{"formula": "PdPbSe", "sg": "Pca2_1", "xc": "MACE-MPA-0 (machine-learned potential)", "Voigt–Reuss–Hill shear modulus [GPa]": 16.27, "Young's modulus (Voigt–Reuss–Hill average) [GPa]": 44.67, "ω_max(Γ) of the simulation cell [cm⁻¹]": 151.0, "Poisson's ratio from the Hill-averaged bulk and shear moduli": 0.373, "aggregate compressional wave velocity V_P [km/s]": 2.933, "v_t (polycrystal) [km/s]": 1.319}